Simulation summary

1. Pt2Se3Te (P3m1), neutral Pt vacancy (site 2 of 4), 36-atom cell, from the pure elements: HSE06+D3(BJ) (remark: doubtful: it includes the strain energy of another functional's geometry) formation energy 3.1 eV
2. ScV4Al8 (I4/mmm), neutral vacancy on the Al sublattice (v(Al)) (12-fold site), 26-atom host supercell, chemical potentials taken from the elemental phases: HSE (remark: doubtful: it includes the strain energy of another functional's geometry) formation energy 3.3 eV
3. Ta3W3Mo2 (Amm2), neutral vacancy on the Mo sublattice (V(Mo)) (next to 2 Mo, 4 Ta and 2 W), 32-atom host supercell, chemical potentials taken from the elemental phases: HSE (remark: doubtful: it includes the strain energy of another functional's geometry) formation energy 4.5 eV
4. Ni2AuInSb (P3m1), neutral vacancy on the Au sublattice (V(Au)), 45-atom host supercell, chemical potentials taken from the elemental phases: BLYP (remark: doubtful: it includes the strain energy of another functional's geometry) formation energy -0.4 eV
5. Sn3Pt2S8Se2 (P3m1), neutral vacancy on the S sublattice (V(S)) (site 3 of 8), 60-atom host supercell, chemical potentials taken from the elemental phases: rVV10 formation energy 1.5 eV
6. TaIr7 (Fm-3m), neutral C in an interstitial position (C(i)), 32-atom simulation cell, Ta-rich chemical potentials: AM05 (remark: doubtful: it includes the strain energy of another functional's geometry) formation energy 1.8 eV
7. BaCaZnTe3 (Cmcm), neutral vacancy on the Ba sublattice (V(Ba)), 36-atom host supercell, chemical potentials taken from the elemental phases: GAM (remark: doubtful: it includes the strain energy of another functional's geometry) formation energy 4.1 eV
8. Al3PO7 (R3m), neutral H in an interstitial position (H(i)), 33-atom host supercell, chemical potentials taken from the elemental phases: rSCAN (remark: doubtful: it includes the strain energy of another functional's geometry) formation energy 4.8 eV
9. Li9NS3 (Pm-3m), neutral vacancy on the Li sublattice (V(Li)) (8-fold site), 52-atom host supercell, chemical potentials taken from the elemental phases: r²SCAN formation energy 2.0 eV
10. PbSnSeTe (Pmm2), neutral vacancy on the Se sublattice (V(Se)) (next to 4 Pb and 2 Sn), 32-atom host supercell, chemical potentials taken from the elemental phases: GGA-PBEsol formation energy 2.1 eV
11. CoNiCuSi (F-43m), neutral Si on the Ni site (Si(Ni)), 32-atom host supercell, chemical potentials taken from the elemental phases: r²SCAN formation energy 1.6 eV
12. Al2BAs3 (I-4m2), neutral vacancy on the B sublattice (V(B)), 30-atom host supercell, chemical potentials taken from the elemental phases: optPBE-vdW (remark: doubtful: it includes the strain energy of another functional's geometry) formation energy 1.0 eV
13. NbMo3C2N2 (P-6m2), neutral Nb on the Mo site (Nb(Mo)) (next to 3 C and 3 N), 32-atom host supercell, chemical potentials taken from the elemental phases: MACE-MPA-0 (machine-learned potential) formation energy -1.1 eV
14. SrMg2AuGa (I4mm), neutral Au on the Ga site (Au(Ga)), 25-atom host supercell, chemical potentials taken from the elemental phases: r2SCAN+D4 formation energy -0.8 eV
15. K4BeAs2 (R-3m), neutral vacancy on the K sublattice (V(K)) (4-fold site), 49-atom host supercell, chemical potentials taken from the elemental phases: GGA-PBEsol formation energy 1.7 eV
16. CaY2ZrP4 (P2/m), neutral Zr on the Ca site (Zr(Ca)), 32-atom host supercell, chemical potentials taken from the elemental phases: HSE (remark: doubtful: it includes the strain energy of another functional's geometry) formation energy -1.2 eV